Computed values

DD-PBE0 on r2SCAN geometries predicts that Ni_i in amorphous Al2SiO5 (charge state q = +1, arithmetic mean over cells) (remark: not checked against measurements; a learned potential made the glass) has a diffusion barrier for 10 Å of travel starting at the global-minimum site of 1.49 eV.

HSE predicts that Si_Ga–Te_P in GaP (gallium phosphide) (charge +1, spin 1/2, about C3v symmetry, nucleus: P with 4 Ga at 2.36 to 2.37 Å, 5.88 Å from the atom with the most spin, mean of 6 alike) (remark: this charge is never the stable one) has a ∫(ρ↑ − ρ↓) dV over the atom's Voronoi cell of 0.005 electrons, an integrated s spin density inside the atomic PAW sphere of 0.001 electrons and a l = 1 component of the spin population in the atom's PAW sphere of 0.001 electrons.